{"compound": "elementary step MoO2Br2* → MoOBr2* + O* on the Si termination of Mo3Si(110) at 14.8 nm⁻² H precoverage", "system": "cell cross-section 1.35 nm^2", "method": "rev-vdW-DF2", "remark": "the barrier may be too high, as the path starts above the reactants' lowest state; the layer rearranges into a higher form than its reference, and a lower one may exist", "r(Mo···O) of the scissile bond in the transition structure [angstrom]": 2.47, "transition-state imaginary-mode wavenumber with immobile slab atoms, sign dropped [1/cm]": 212, "q_Bader(ads) at the TS [e]": -2.67, "zero-point energy contribution to the forward activation barrier [eV]": -0.03}
{"compound": "dissociation of adsorbed MoO2 into adsorbed MoO and O on C-precovered Mo(110) (7.1 C atoms per nm²)", "system": "cell cross-section 1.12 nm^2", "method": "rev-vdW-DF2", "remark": "the layer has a lower arrangement that the search missed; the surface itself rearranges; the search may have missed a lower arrangement of the layer; may include a further rebuilding of the surface", "r(Mo···O) of the scissile bond in the transition structure [angstrom]": 4.00, "transition-state imaginary-mode wavenumber with immobile slab atoms, sign dropped [1/cm]": 124, "q_Bader(ads) at the TS [e]": -1.07, "zero-point energy contribution to the forward activation barrier [eV]": -0.02}